DFT results

r²SCAN-D4//ωB97X-D3(BJ) predicts that gaseous BF3(py) (name: trifluoro(pyridine)boron) (remark: not checked against measurements) has a first vertical ionization energy of 10.65 eV, an IE_ad (cation made up of loosely associated fragments) of 9.71 eV, an E(neutral) − E(anion) with both at the neutral equilibrium geometry of 0.58 eV, an adiabatic electron affinity Eea of 1.02 eV and an anion vertical detachment energy of 1.25 eV. r²SCAN+rVV10 predicts that ZrO₂:Si,Ti (6.25 and 6.25 cat%, respectively) in the monoclinic P21/c phase (fully relaxed, single Zr₂₈Si₂Ti₂O₆₄ SQS) (remark: the monoclinic phase is strongly distorted) has a density of 5.619 g/cm3 and an effective polar phonon frequency of 342 1/cm. ωB97M-V//ωB97X-D3(BJ) predicts that the HfI⁻ + O dissociation channel of isolated HfOI⁻ (remark: not checked against measurements) has a reaction energy for dissociation at 0 K of 8.74 eV. rev-vdW-DF2 gives the surface reaction cyclo[CCCH₂CHCCCH₂CH](a) → CCH₂CHCCCH₂CHC(a) on the Ir(111) facet a transition-state C–C bond length for the bond being broken of 1.98 angstrom, a magnitude of the TS imaginary frequency with the slab atoms held fixed of 554 1/cm, a q_Bader(ads) at the TS of -0.76 e and a ZPE correction to the forward barrier of -0.08 eV. ωB97X-D3(BJ) predicts that gaseous MoCl4(NCMe) (name: (acetonitrile)tetrachloromolybdenum) has a net atomic charge of molybdenum in the Hirshfeld scheme of 0.58 e, a lowest Hirshfeld partial charge on any Cl atom of -0.25 e, a most positive Hirshfeld charge on a single Cl atom of -0.18 e, a Hirshfeld charge on the acetonitrile ligand of 0.22 e, a Hirshfeld spin population on the Mo atom of 1.56 and a lowest spin population on an individual chlorine atom from Hirshfeld analysis of 0.08. PBE0-D3(BJ)/SMD//B3LYP-D4 predicts that the aqueous-phase reaction between HF and SiF₃(GeH₃) forming SiF₄ and GeH₄ (in pure water, 1 M undissociated molecules, continuum solvation only) (remark: checked against only a few measurements; the continuum hydrates HF too weakly) has a ΔG of reaction (25 °C) of -99.6 kJ/mol. HSE06 gives substitutional C on the S site of freestanding single-layer Janus WSSe (2H phase) an equilibrium charge state at midgap of 0.00 e, a most positive stable charge state of 0.00 e and a q_min (stable charge states) of -1 e. a collision-limit estimate on CCSD(T)//PBE0-D3(BJ) gives the gas-phase reaction Nb(NtBu)(NH2)3 → Nb(NtBu)(NH2)2 + NH2 (remark: not checked against measurements) a log₁₀ of the upper-bound high-pressure-limit rate coefficient in s⁻¹ at 200 °C of -24.1, a log₁₀ of the upper-bound high-pressure-limit rate coefficient in s⁻¹ at 300 °C of -16.7 and a log₁₀ of the upper-bound high-pressure-limit rate coefficient in s⁻¹ at 400 °C of -11.5. HSE06 predicts that the point defect C_{Ce} in ceria (CeO₂) in Fm3̄m (each chemical potential set to the energy per atom of the pure element) (remark: a hybrid suits this metal reservoir poorly; not checked against measurements) has a defect formation energy at mid-gap of 9.53 eV, a thermodynamically stable charge state at EF = E_VBM + Eg/2 of 0.00 e, a formation energy at the VBM for charge state +4 of 4.51 eV and a formation energy at the VBM for charge state 0 of 9.53 eV. r²SCAN gives MoSi₂ in I4/mmm (C11b, uniaxial tension along [100] superimposed on a constant 4 GPa hydrostatic pressure, remaining stresses relaxed, stress and strain zeroed at the hydrostatic state) (remark: past the first instability in r2SCAN) a volume change at 15% tensile strain of 9.2 %, a volume change at 16.2% tensile strain of 9.7 %, a volume change at 17.5% tensile strain of 9.7 % and a volume change at 20% tensile strain of 8.5 %. r²SCAN molecular dynamics gives one impact of a neutral 50 eV Ar atom on p(2×2)-reconstructed clean Si(100) with buckled dimers (incident at 75° from the normal, on a line that passes 0.90 Å from Si at the top and 1.96 Å from Si 0.7 Å below the top, slab at 0 K, depths below the host's highest atom, negative above it) (remark: one trajectory, not a mean) a kinetic energy of the target slab 112.8 fs into the simulation of 4.51 eV and a kinetic energy of the target slab 153.3 fs into the simulation of 2.60 eV. r²SCAN+rVV10 gives the P21/c monoclinic phase of HfO₂ with Y dopants at 6.25% of cation sites and charge-neutralizing O vacancies at 1.56% of sites (on a (001) polar-phase template at -1% epitaxial strain, in its own energetically favored orientation, one Hf₃₀Y₂O₆₃ quasirandom configuration) a density of 9.993 g/cm3 and an effective polar phonon frequency of 352 1/cm.